First-principles data

When the recoil ejection of HfS from the surface of reconstructed clean monoclinic HfO2(001) after replacing O with S at a density of 8.5 per nm² (kick along the outward surface normal applied to HfS as a unit, bridging ligands included, 2 Hf-O, 3 Hf-S and 1 S-Hf surface bonds, Hf 1.38 Å beneath the topmost atom, 1.06 nm² supercell, T = 0 K) is calculated with r2SCAN molecular dynamics (remark: not checked against measurements; may be off, as the trajectory didn't conserve energy well; it passes close to another atom; the threshold for a recoil of one of its atoms alone could be quite different), the critical recoil energy for the Hf to be ejected as HfS2 is 15.1 eV.